Computed values

| formula | system | theory | remark | average inclination of the tails to the substrate normal [deg] |
|---|---|---|---|---|
| unpassivated (110) face of rutile-structured SnO2 | ordered monolayer of the phosphonic acid C11H25O3P (R-PO(OH)2 → RPO3H* + H*, R = undecyl, H* on a surface anion), 4.66 molecules per nm², 2 per cell | rev-vdW-DF2 | this kind of calculation missed its lab check; sensitive to the slab's thickness; such tilts were far too large; not every molecule is bonded to the surface; a proton has passed between the heads, so the equation gives their average form | 36 |
| bare TiN(100) | ordered monolayer of the sulfonic acid C10H5F17O3S (R-SO3H → RSO3* + ½ H2, R = 1H,1H,2H,2H-perfluorodecyl), 3.74 molecules per nm², 2 per cell | rev-vdW-DF2 | this kind of calculation missed its lab check; such tilts were far too large | 19 |